DFT results

CCHCHCHCC(ads) → CCHCHCHC(ads) + C(ads) on Rh(211) by harmonic transition-state theory on RPBE//rev-vdW-DF2 → log10 k_fwd (s⁻¹) at 200 °C 1.6, log10 k_fwd (s⁻¹) at 300 °C 3.7, log10 k_fwd (s⁻¹) at 400 °C 5.2, log10 of the backward rate constant in site⁻¹ s⁻¹ at 300 °C and unit coverages -1.6
reaction C6H6* → cyclo[CCHCHCHCHCH]* + H* on Si-terminated Mo3Si(110) by harmonic transition-state theory on optB88-vdW//rev-vdW-DF2 (remark: the same calculation in rev-vdW-DF2 missed its lab check on barriers) → log10 k_fwd (s⁻¹) at 200 °C 2.1, log10 k_fwd (s⁻¹) at 300 °C 3.8, log10 k_fwd (s⁻¹) at 400 °C 5.1, log10 of the backward rate constant in site⁻¹ s⁻¹ at 300 °C and unit coverages 7.6, log10 of the reactive sticking coefficient at 300 °C -6.3
TiBr4* → TiBr3* + Br* on the Al-terminated Al3Ti(110) surface by harmonic transition-state theory on RPBE//rev-vdW-DF2 (remark: the program warned about an electronic state; no saddle was found on the path) → log10 k_fwd (s⁻¹) at 200 °C 11.6, log10 k_fwd (s⁻¹) at 300 °C 12.1, log10 k_fwd (s⁻¹) at 400 °C 12.4, log10 of the backward rate constant in site⁻¹ s⁻¹ at 300 °C and unit coverages 11.3
SiBr4* → SiBr3* + Br* on the Si-terminated TaSi2(10-12) surface by harmonic transition-state theory on optB88-vdW//rev-vdW-DF2 (remark: the same calculation in rev-vdW-DF2 missed its lab check on barriers) → log10 k_fwd (s⁻¹) at 200 °C 8.7, log10 k_fwd (s⁻¹) at 300 °C 9.4, log10 k_fwd (s⁻¹) at 400 °C 9.9, log10 of the backward rate constant in site⁻¹ s⁻¹ at 300 °C and unit coverages -1.9, log10 of the reactive sticking coefficient at 300 °C -2.0
bond scission in Mo(NH)Cl2* to give MoCl2* and NH* on a β-Mo2N(001) slab terminated by Mo and N atoms by harmonic transition-state theory on rev-vdW-DF2 (remark: this method missed its lab check on barriers) → log10 k_fwd (s⁻¹) at 200 °C 1.4, log10 k_fwd (s⁻¹) at 300 °C 3.3, log10 k_fwd (s⁻¹) at 400 °C 4.7, log10 of the backward rate constant in site⁻¹ s⁻¹ at 300 °C and unit coverages 2.5
the reaction CH2OH* → HCHO* + H* on Si-terminated C49-TiSi2(021) (axes a < c < b) by harmonic transition-state theory on optB88-vdW//rev-vdW-DF2 (remark: the same calculation in rev-vdW-DF2 missed its lab check on barriers) → log10 k_fwd (s⁻¹) at 200 °C 7.4, log10 k_fwd (s⁻¹) at 300 °C 8.4, log10 k_fwd (s⁻¹) at 400 °C 9.1
the reaction Ta(NH)F* → TaNF* + H* on N-terminated ε-TaN(10-11) by harmonic transition-state theory on r²SCAN+rVV10//rev-vdW-DF2 (remark: the same calculation in rev-vdW-DF2 missed its lab check on barriers) → log10 k_fwd (s⁻¹) at 200 °C 5.9, log10 k_fwd (s⁻¹) at 300 °C 7.1, log10 k_fwd (s⁻¹) at 400 °C 8.0, log10 of the backward rate constant in site⁻¹ s⁻¹ at 300 °C and unit coverages -0.1
CCOH(ads) → CCO(ads) + H(ads) on the Ru(0001) surface by harmonic transition-state theory on optB88-vdW//rev-vdW-DF2 (remark: the same calculation in rev-vdW-DF2 missed its lab check on barriers) → log10 k_fwd (s⁻¹) at 200 °C 4.1, log10 k_fwd (s⁻¹) at 300 °C 5.7, log10 k_fwd (s⁻¹) at 400 °C 6.9, log10 of the backward rate constant in site⁻¹ s⁻¹ at 300 °C and unit coverages -2.2
surface reaction SiH2Cl* → SiHCl* + H* on the Ni-terminated δ-Ni2Si(100) surface (axes b < a < c) by harmonic transition-state theory on optB88-vdW//rev-vdW-DF2 (remark: the same calculation in rev-vdW-DF2 missed its lab check on barriers) → log10 k_fwd (s⁻¹) at 200 °C 10.4, log10 k_fwd (s⁻¹) at 300 °C 10.9, log10 k_fwd (s⁻¹) at 400 °C 11.3, log10 of the backward rate constant in site⁻¹ s⁻¹ at 300 °C and unit coverages 12.7
ligand loss from adsorbed Al(CH3CH(CH2)CH3) yielding one Al adatom and adsorbed CH3CH(CH2)CH3 on Al-terminated RuAl(100) by harmonic transition-state theory on optB88-vdW//rev-vdW-DF2 (remark: the same calculation in rev-vdW-DF2 missed its lab check on barriers) → log10 k_fwd (s⁻¹) at 200 °C 12.0, log10 k_fwd (s⁻¹) at 300 °C 12.1, log10 k_fwd (s⁻¹) at 400 °C 12.1, log10 of the backward rate constant in site⁻¹ s⁻¹ at 300 °C and unit coverages 9.0
loss of one H atom from adsorbed CH2CCHCCH2 to the surface, forming CH2CCHCCH* and H*, on Al-terminated CuAl2(001) (θ phase) by harmonic transition-state theory on rev-vdW-DF2 (remark: this method missed its lab check on barriers) → log10 k_fwd (s⁻¹) at 200 °C 2.8, log10 k_fwd (s⁻¹) at 300 °C 4.7, log10 k_fwd (s⁻¹) at 400 °C 6.0, log10 of the backward rate constant in site⁻¹ s⁻¹ at 300 °C and unit coverages 9.7
the reaction Hf(NH2)I4* → Hf(HI)(NH)I3* on Hf/N-terminated HfN(100) by harmonic transition-state theory on r²SCAN+rVV10//rev-vdW-DF2 (remark: the same calculation in rev-vdW-DF2 missed its lab check on barriers; the program warned about an electronic state) → log10 k_fwd (s⁻¹) at 200 °C -2.6, log10 k_fwd (s⁻¹) at 300 °C 0.3, log10 k_fwd (s⁻¹) at 400 °C 2.4, common logarithm of the rate constant of the back reaction in s⁻¹ at 300 °C 11.7
Al(CH3)2Cl2* → Al(CH3)Cl2* + CH3* on Al/Co-terminated CoAl(110) by harmonic transition-state theory on r²SCAN+rVV10//rev-vdW-DF2 (remark: the same calculation in rev-vdW-DF2 missed its lab check on barriers; a bond is so stretched that an adsorbate may be little more than its pieces; a pose with a barely broken bond is lower; the barrier may be too low, as DFT didn't follow the whole path; no saddle, as the path falls straight to the products; the slab's lower magnetic state isn't used) → log10 k_fwd (s⁻¹) at 200 °C 11.1, log10 k_fwd (s⁻¹) at 300 °C 11.1, log10 k_fwd (s⁻¹) at 400 °C 11.1
the reaction Ti(N(CH3)2)Cl* → Ti(N(CH3)2)* + Cl* on Al-terminated γ-TiAl(110) by harmonic transition-state theory on optB88-vdW//rev-vdW-DF2 (remark: the same calculation in rev-vdW-DF2 missed its lab check on barriers) → log10 k_fwd (s⁻¹) at 200 °C 1.9, log10 k_fwd (s⁻¹) at 300 °C 3.7, log10 k_fwd (s⁻¹) at 400 °C 5.0, log10 of the backward rate constant in site⁻¹ s⁻¹ at 300 °C and unit coverages 12.7
the reaction Al(C2H5)F* → Al(C2H5)* + F* on Al-terminated Al3Ta(110) by harmonic transition-state theory on rev-vdW-DF2 (remark: this method missed its lab check on barriers) → log10 k_fwd (s⁻¹) at 200 °C 6.6, log10 k_fwd (s⁻¹) at 300 °C 7.9, log10 k_fwd (s⁻¹) at 400 °C 8.8
reaction Mo(PhEt)* + O* → Mo(cyclo[C(CHCH3)CHCHCHCHCH])* + OH* on Mo(110), PhEt: ethylbenzene by harmonic transition-state theory on RPBE//rev-vdW-DF2 → base-10 logarithm of the per-site forward rate constant in s⁻¹ at 200 °C and unit coverages -1.8, base-10 logarithm of the per-site forward rate constant in s⁻¹ at 300 °C and unit coverages 0.8, base-10 logarithm of the per-site forward rate constant in s⁻¹ at 400 °C and unit coverages 2.6, log10 of the backward rate constant in site⁻¹ s⁻¹ at 300 °C and unit coverages 9.7
surface reaction cyclo[C(CH2CH3)(SiI3)CHCHCHCH]* → cyclo[C(CH2CH3)(SiI2)CHCHCHCH]* + I* over the Si-terminated (111) plane of CoSi2 by harmonic transition-state theory on rev-vdW-DF2 (remark: this method missed its lab check on barriers) → log10 k_fwd (s⁻¹) at 200 °C 8.9, log10 k_fwd (s⁻¹) at 300 °C 9.6, log10 k_fwd (s⁻¹) at 400 °C 10.1, log10 of the backward rate constant in site⁻¹ s⁻¹ at 300 °C and unit coverages -2.9, log10 of the reactive sticking coefficient at 300 °C -2.3
conversion of SiF* to F* + Si* on an IrSi(011) slab with Si termination (bulk axes b < a < c) by harmonic transition-state theory on rev-vdW-DF2 (remark: this method missed its lab check on barriers) → log10 k_fwd (s⁻¹) at 200 °C 6.4, log10 k_fwd (s⁻¹) at 300 °C 7.5, log10 k_fwd (s⁻¹) at 400 °C 8.3, log10 of the backward rate constant in site⁻¹ s⁻¹ at 300 °C and unit coverages 5.7
elementary step CHCCH* → CHC* + CH* on the Ni/Si termination of NiSi(111) in the presence of 10.4 preadsorbed Si atoms/nm², 1.16 nm² surface supercell by harmonic transition-state theory on r²SCAN+rVV10//rev-vdW-DF2 (remark: the same calculation in rev-vdW-DF2 missed its lab check on clean surfaces' barriers; the surface itself rearranges) → log10 k_fwd (s⁻¹) at 200 °C -9.5, log10 k_fwd (s⁻¹) at 300 °C -5.4, log10 k_fwd (s⁻¹) at 400 °C -2.6, log10 of the backward rate constant in site⁻¹ s⁻¹ at 300 °C and unit coverages -9.6
CHNC(CH3)NC(ads) → CNC(CH3)NC(ads) + H(ads) on the Ni(111) surface by harmonic transition-state theory on rev-vdW-DF2 (remark: this method missed its lab check on barriers) → log10 k_fwd (s⁻¹) at 200 °C 13.0, log10 k_fwd (s⁻¹) at 300 °C 13.1, log10 k_fwd (s⁻¹) at 400 °C 13.1, log10 of the backward rate constant in site⁻¹ s⁻¹ at 300 °C and unit coverages 5.4
dissociation of adsorbed SiBr2N(CH3)2 into adsorbed N(CH3)2 and SiBr2 on the Si-terminated NbSi2(10-12) surface by harmonic transition-state theory on r²SCAN+rVV10//rev-vdW-DF2 (remark: the same calculation in rev-vdW-DF2 missed its lab check on barriers) → log10 k_fwd (s⁻¹) at 200 °C 7.2, log10 k_fwd (s⁻¹) at 300 °C 8.3, log10 k_fwd (s⁻¹) at 400 °C 9.1, log10 of the backward rate constant in site⁻¹ s⁻¹ at 300 °C and unit coverages 9.0
reaction (Cp)* → cyclo[CCHCHCHCH]* + H* on Si-terminated TiSi(210) (axes b < c < a) by harmonic transition-state theory on r²SCAN+rVV10//rev-vdW-DF2 (remark: the same calculation in rev-vdW-DF2 missed its lab check on barriers) → log10 k_fwd (s⁻¹) at 200 °C -1.5, log10 k_fwd (s⁻¹) at 300 °C 1.0, log10 k_fwd (s⁻¹) at 400 °C 2.7, log10 of the backward rate constant in site⁻¹ s⁻¹ at 300 °C and unit coverages 0.0
reaction Ti(CH3)(NH3)Cp2* → Ti(CH3)(NH2)Cp2* + H* on N/Ti-terminated TiN(100) by harmonic transition-state theory on RPBE//rev-vdW-DF2 → log10 k_fwd (s⁻¹) at 200 °C 4.3, log10 k_fwd (s⁻¹) at 300 °C 5.7, log10 k_fwd (s⁻¹) at 400 °C 6.7, log10 of the backward rate constant in site⁻¹ s⁻¹ at 300 °C and unit coverages 5.9
elementary step CH3CHCHC(CH3)O* → CH3CCHC(CH3)O* + H* at the Al/Sc-terminated (111) surface of Al3Sc by harmonic transition-state theory on rev-vdW-DF2 (remark: this method missed its lab check on barriers) → log10 k_fwd (s⁻¹) at 200 °C 5.3, log10 k_fwd (s⁻¹) at 300 °C 6.7, log10 k_fwd (s⁻¹) at 400 °C 7.7, log10 of the backward rate constant in site⁻¹ s⁻¹ at 300 °C and unit coverages 4.2, log10 of the reactive sticking coefficient at 300 °C 0.0
elementary step CH3C(CH)CH2* → CH3C(CH)CH* + H* at the Al/Ir-terminated (110) surface of IrAl by harmonic transition-state theory on optB88-vdW//rev-vdW-DF2 (remark: the same calculation in rev-vdW-DF2 missed its lab check on barriers) → log10 k_fwd (s⁻¹) at 200 °C 9.3, log10 k_fwd (s⁻¹) at 300 °C 10.1, log10 k_fwd (s⁻¹) at 400 °C 10.7, log10 of the backward rate constant in site⁻¹ s⁻¹ at 300 °C and unit coverages 5.8
decomposition of adsorbed Al(CH3CH(CH2)CH3)Cl to surface-bound Al(CH3CH(CH2)CH3) and an adsorbed chlorine atom on the Al/Ni-terminated (110) surface of NiAl by harmonic transition-state theory on RPBE//rev-vdW-DF2 (remark: no saddle was found on the path) → log10 k_fwd (s⁻¹) at 200 °C 8.1, log10 k_fwd (s⁻¹) at 300 °C 9.1, log10 k_fwd (s⁻¹) at 400 °C 9.8, log10 of the backward rate constant in site⁻¹ s⁻¹ at 300 °C and unit coverages 13.0
the reaction Zn(C2H5)* + H* → Zn* + C2H6* on Cu(111) by harmonic transition-state theory on optB88-vdW//rev-vdW-DF2 (remark: the same calculation in rev-vdW-DF2 missed its lab check on barriers) → base-10 logarithm of the per-site forward rate constant in s⁻¹ at 200 °C and unit coverages -2.3, base-10 logarithm of the per-site forward rate constant in s⁻¹ at 300 °C and unit coverages 0.4, base-10 logarithm of the per-site forward rate constant in s⁻¹ at 400 °C and unit coverages 2.3, log10 of the backward rate constant in site⁻¹ s⁻¹ at 300 °C and unit coverages -3.6
reaction MoCl5* + Si* → MoCl4* + SiCl* on Si-terminated tetragonal MoSi2(112) precovered with 16.9 Si per nm², 1.24 nm² surface supercell by harmonic transition-state theory on r²SCAN+rVV10//rev-vdW-DF2 (remark: the same calculation in rev-vdW-DF2 missed its lab check on clean surfaces' barriers; the surface itself rearranges; the layer rearranges into a lower form than its reference; the layer has a lower arrangement that the search missed; may be too fast, as any rise to the separated fragments isn't counted) → base-10 logarithm of the per-site forward rate constant in s⁻¹ at 200 °C and unit coverages 2.1, base-10 logarithm of the per-site forward rate constant in s⁻¹ at 300 °C and unit coverages 3.9, base-10 logarithm of the per-site forward rate constant in s⁻¹ at 400 °C and unit coverages 5.2
reaction NiCp(NO)* + H* → Ni(NO)* + CpH* on Si-terminated NiSi2(111) by harmonic transition-state theory on optB88-vdW//rev-vdW-DF2 (remark: the same calculation in rev-vdW-DF2 missed its lab check on barriers; a much lower path may exist) → base-10 logarithm of the per-site forward rate constant in s⁻¹ at 200 °C and unit coverages -2.2, base-10 logarithm of the per-site forward rate constant in s⁻¹ at 300 °C and unit coverages 0.7, base-10 logarithm of the per-site forward rate constant in s⁻¹ at 400 °C and unit coverages 2.7, log10 of the backward rate constant in site⁻¹ s⁻¹ at 300 °C and unit coverages -0.1
WO2F(ads) → WO2(ads) + F(ads) on the W(110) surface by harmonic transition-state theory on optB88-vdW//rev-vdW-DF2 (remark: the same calculation in rev-vdW-DF2 missed its lab check on barriers) → log10 k_fwd (s⁻¹) at 200 °C -0.1, log10 k_fwd (s⁻¹) at 300 °C 2.1, log10 k_fwd (s⁻¹) at 400 °C 3.6, log10 of the backward rate constant in site⁻¹ s⁻¹ at 300 °C and unit coverages 3.1